formula & symmetry & system & functional & remark & energy of formation [eV] \\
\hline
Ni3Al8 & C2/m & neutral Ni vacancy (next to 12 Al), 33-atom cell, Al-rich & DFT-LDA & doubtful: it includes the strain energy of another functional's geometry & 0.4 \\
Ra$_{2}$YMoO$_{6}$ & Fm$\bar{3}$m, cubic & neutral interstitial hydrogen (H$_{\mathrm{i}}$), supercell size: 30 atoms, reference: pure elements & DFT (PBEsol) & doubtful: the cell's symmetry or starting geometry may have kept it from a lower structure & 2.3 \\
La$_{2}$AsSe & P4/mmm, tetragonal & neutral arsenic vacancy (V$_{\mathrm{As}}$), supercell size: 32 atoms, reference: pure elements & DFT-LDA & doubtful: it includes the strain energy of another functional's geometry & 3.8 \\
Mg$_{2}$TaAlB$_{8}$ & P6/mmm, hexagonal & neutral magnesium-on-aluminum antisite (Mg$_{\mathrm{Al}}$), supercell size: 48 atoms, reference: pure elements & SCAN & doubtful: it includes the strain energy of another functional's geometry & -0.1 \\